crystal & system & functional & remark & result \\
\hline
aqueous cleavage of the Si-H bond of SiH-H on an edge of a ten-atom cage cut from silicon and capped with H, as on a (100) face (a cluster model of silicon) by F⁻ & 3 further explicit waters, etchant at 1 mol/L, associative path & ωB97M-V/SMD//B3LYP-D4 & this method missed its lab check & ΔG‡(25 °C, largest rise from reactants or any earlier minimum) 118.3 kJ mol⁻¹; log10(k_Eyring/s⁻¹) per bond at 25 °C with 1 mol/L etchant -7.9; per-bond log_10(k_TST/L mol⁻¹ s⁻¹) at 25 °C in the dilute limit -7.9 \\
amorphous 1:3:6 indium-gallium-zinc oxide & O atom (bonded to 1 In and 3 Zn; 3.31 Å from the defect) at an O vacancy holding one H (charge -1; as H on metal; the missing O was bonded to 2 In, 1 Ga and 1 Zn; nearest metals In at 2.0 Å, Zn at 2.0 Å, Ga at 2.5 Å, In at 2.6 Å and Zn at 3.1 Å) & DFT (r2SCAN) & such values missed their lab check; a learned potential made the glass; the structure isn't a minimum in HSE06; metals trap two of the electrons, and in HSE06 such forms are almost never as stable as charge +1; includes a lasting rearrangement of the glass & ¹⁷O NMR quadrupolar coupling parameter C_Q -2.40 MHz; asymmetry parameter η of the electric field gradient tensor 0.75 \\
dissociation of adsorbed BBB into adsorbed B2 and B on Rh(111) & - & optB88-vdW//rev-vdW-DF2 & not checked against measurements & energy change of the surface reaction, each species adsorbed on its own 0.05 eV \\
heavily doped InGaZnO4 (R3m) in which 1.4×10²¹ zirconium atoms per cm³ replace 11.1% of the indium atoms & crystal with Ga and Zn in separate layers, periodic array of neutral dopants, at the undoped r2SCAN lattice, no spin-orbit coupling & DFT (r2SCAN) & not checked against measurements & rms electron–defect scattering matrix element of the dopant multiplied by supercell volume Ω, for q = 0.73 Å⁻¹ at 1.51 eV from the conduction band edge 35 eV Å³ \\
gaseous InMe3(CO) & - & PBE0-D3(BJ) & - & molecular dipole moment 1.18 D; highest occupied molecular orbital (HOMO) energy -6.87 eV; theoretical HOMO–LUMO gap 5.34 eV; E_ZPVE 293.8 kJ mol⁻¹; S°(298 K) 453 J/(mol K); harmonic wavenumber of the most intense infrared absorption 2261 1/cm \\
HfF4 + N2H4 → Hf(NH2NH)F3 + HF (gas-phase protonolysis) & - & collision-limit rate theory on ωB97M-V//ωB97X-D3(BJ) & this method missed its lab check on rates; no saddle was found, and the real rate may be far lower; a second search found a slower path, over a saddle & log10 rate constant (upper bound, cm3 molecule-1 s-1, 100 °C, high-P limit) -17.9; log10 rate constant (upper bound, cm3 molecule-1 s-1, 200 °C, high-P limit) -16.1; log10 rate constant (upper bound, cm3 molecule-1 s-1, 300 °C, high-P limit) -14.9; log10 rate constant (upper bound, cm3 molecule-1 s-1, 400 °C, high-P limit) -14.1 \\
polar orthorhombic (Pca21) ZrO2 with Ti on 6.25% of the cation sites & (001) film at -2% biaxial strain, one quasi-random Zr30Ti2O64 cell, uniform polarization reversal with the polar and spacer layers swapping roles & DFT (PBEsol) & not checked against measurements & energy barrier for polarization reversal 44.2 meV per formula unit; energy of the switched state relative to the initial state, with the dopant sites unchanged 0.0 meV per formula unit; spontaneous polarisation along c, taken as half the switched charge 61.9 μC/cm² \\
the second intermediate in the aqueous cleavage of the Si-N bond of Si(NH2)(OH)2-NHSiH3 (a cluster model of silicon nitride) by OH⁻ & 3 further explicit waters, etchant at 1 mol/L, associative path; at this point: adduct & B3LYP-D4/C-PCM & - & Si–N_LG distance (LG: leaving group) 1.755 angstrom \\